Computed values

Within r2SCAN+rVV10, NiBi2 in Pnma is found to have a Ni 3d PDOS per atom integrated over occupied states of 8.9, a barycentre of the filled part of the Ni 3d band referenced to the Fermi energy of -1.96 eV, a Bi 6s PDOS per atom integrated over occupied states of 1.9, a barycentre of the filled part of the Bi 6s band referenced to the Fermi energy of -10.99 eV, a Bi 6p PDOS per atom integrated over occupied states of 3.2 and a barycentre of the filled part of the Bi 6p band referenced to the Fermi energy of -3.24 eV. Ba2LaNpO6 in P21/c was studied in r2SCAN+U, where its Ba 5p PDOS per atom integrated over occupied states equals 5.9, its barycentre of the filled part of the Ba 5p band referenced to the valence band edge Ev equals -12.13 eV, its La 5d PDOS per atom integrated over occupied states equals 1.2, its barycentre of the filled part of the La 5d band referenced to the valence band edge Ev equals -3.37 eV, its La 4f PDOS per atom integrated over occupied states equals 0.3 and its barycentre of the filled part of the La 4f band referenced to the valence band edge Ev equals -2.46 eV.